Computed values

- monoclinic HfO$_2$(010) film with W(110) top and bottom electrodes and 5.6 × 10¹⁴ cm⁻² of extra oxygen, Hf atom (bonded to 6 O at 2.05 to 2.18 Å and 1 H at 2.21 Å; bonded to the added H; 2.8 Å into the monoclinic HfO2(010) from the electrode's outer plane) at H on O's site (1.8 Å into the monoclinic HfO2(010) from the electrode's outer plane) in a stack: LAK ΔSCF on r2SCAN geometries (remark: atoms' shifts narrowly missed their lab check; one small model of the interface; includes a wider rearrangement of the stack; a final state screened by an electron from the metal, up to 1 eV under the poorly screened one; the oxide's binding energies are probably too high) ΔE$_B$(Hf 4f) relative to HfF$_4$ vapor (solid referred to the Fermi level, vapor to the vacuum level) -8.94 eV
- m-HfO$_2$(010) sandwiched by Pt(111) electrodes, Hf atom (bonded to 5 O at 1.99 to 2.25 Å, 1 F at 2.11 Å and 1 Pt at 3.20 Å; bonded to the added F; 3.0 Å into the monoclinic HfO2(010) from the electrode's outer plane) at F on O's site (2.4 Å into the monoclinic HfO2(010) from the electrode's outer plane) in a stack: LAK ΔSCF on r2SCAN geometries (remark: atoms' shifts narrowly missed their lab check; one small model of the interface; the oxide's binding energies are probably too high) ΔE$_B$(Hf 4f) relative to HfF$_4$ vapor (solid referred to the Fermi level, vapor to the vacuum level) -8.66 eV
- m-HfO$_2$(010) sandwiched by Mo(110) electrodes, Hf atom (bonded to 6 O at 2.10 to 2.29 Å and 1 N at 2.20 Å; bonded to the added N; 2.9 Å into the monoclinic HfO2(010) from the electrode's outer plane) at N on O's site (1.4 Å outside the electrode's outer plane) in a stack: LAK ΔSCF on r2SCAN geometries (remark: atoms' shifts narrowly missed their lab check; one small model of the interface; a final state screened by an electron from the metal, up to 1 eV under the poorly screened one; the oxide's binding energies are probably too high) ΔE$_B$(Hf 4f) relative to HfF$_4$ vapor (solid referred to the Fermi level, vapor to the vacuum level) -8.67 eV
- a-HfO$_2$ between two Ti$_3$AlC(001) contacts, Hf atom (bonded to 6 O at 2.00 to 2.30 Å; bonded to the added O; 2.7 Å into the amorphous HfO2 from the electrode's outer plane) at interstitial O (1.8 Å into the amorphous HfO2 from the electrode's outer plane) in a stack: r2SCAN ΔSCF (remark: atoms' shifts narrowly missed their lab check; one small model of the interface; the stack's own moments are left out; a final state screened by an electron from the metal, up to 1 eV under the poorly screened one; the oxide's binding energies are probably too high) ΔE$_B$(Hf 4f) relative to HfF$_4$ vapor (solid referred to the Fermi level, vapor to the vacuum level) -8.45 eV